Compound; Symmetry; System; Theory; Remark; Result
SrCaRu2O6; I-42m; +3% uniaxial strain along [110]; r2SCAN+D3(BJ); -; "density of states within about 0.2 eV of the Fermi level 0.363 states/eV per atom; spin polarisation near the Fermi level -85.73 %; largest spin moment on one atom 1.058 μB"
TaVSe₅; I4mm, No. 107; under an applied pressure of 4.5 GPa; r2SCAN; -; density of states within about 0.2 eV of the Fermi level 0.567 states/eV per atom
AuCu2Sn; P-6m2; -; PW91; -; "density of states within about 0.2 eV of the Fermi level 0.414 states/eV per atom; mean Fermi velocity 9.532 10⁵ m/s"
TaPb₂CGe₂; P3m1, No. 156; -; PBE; -; density of states within about 0.2 eV of the Fermi level 0.462 states/eV per atom
PtCo₂Ni; P3m1, No. 156; -2.4% [11̄00] uniaxial strain; LDA; -; "density of states within about 0.2 eV of the Fermi level 0.893 states/eV per atom; mean Fermi velocity 3.546 10⁵ m/s; spin polarisation near the Fermi level -57.56 %; largest spin moment on one atom 1.713 μB"
HgSiSe3; Cm; at 1.5 GPa; LDA; -; density of states within about 0.2 eV of the Fermi level 0.077 states/eV per atom
ZrScInC; P6̄m2, No. 187; -3% biaxial strain parallel to (101̄0); revTPSS; -; density of states within about 0.2 eV of the Fermi level 0.578 states/eV per atom
Sr2N; R-3m; on the lattice of Ca2N; PBEsol; -; "density of states within about 0.2 eV of the Fermi level 0.353 states/eV per atom; mean Fermi velocity 4.227 10⁵ m/s"
D022 NbPd₃; I4/mmm, No. 139; (100) biaxial strain, ε∥ = +2.4%, ε⊥ = 0; PBEsol; -; "density of states within about 0.2 eV of the Fermi level 0.492 states/eV per atom; mean Fermi velocity 4.404 10⁵ m/s; energy relative to the unstrained cell 23.74 meV/atom; mean in-plane stress, positive in tension 10.35 GPa"
AuCuSb; Pmm2, No. 25; -1% biaxial strain parallel to (001); PBEsol+D3(BJ); -; density of states within about 0.2 eV of the Fermi level 0.371 states/eV per atom
AlIn₂GaAs₂Bi₂; Pmm2, No. 25; fixed AlIn₂GaAs₂Sb₂ cell; LDA; doubtful; density of states within about 0.2 eV of the Fermi level 0.021 states/eV per atom
Ti; P6/mmm; -; LAK; -; "density of states within about 0.2 eV of the Fermi level 0.686 states/eV per atom; mean Fermi velocity 1.981 10⁵ m/s"
Ta₂Al₃; P4/m, No. 83; fixed Ta₂Ga₃ cell; PW91; -; density of states within about 0.2 eV of the Fermi level 0.420 states/eV per atom
Cu6GaSn; Pmm2; -0.8% biaxial strain in the (001) plane; WC; doubtful: the k-mesh, or the interpolation on it, may be too coarse; density of states within about 0.2 eV of the Fermi level 0.276 states/eV per atom
AlPtCu2; P2/m; -; PBE; -; "density of states within about 0.2 eV of the Fermi level 0.350 states/eV per atom; mean Fermi velocity 6.413 10⁵ m/s"
AgCuAl₂; P3m1, No. 156; -; LDA; -; "density of states within about 0.2 eV of the Fermi level 0.276 states/eV per atom; mean Fermi velocity 8.503 10⁵ m/s"